Computed values

Ir2Sc3 [I4/mcm] by DFT-r2SCAN -> Fermi-level DOS projected onto iridium d orbitals 0.1742 per eV per Ir atom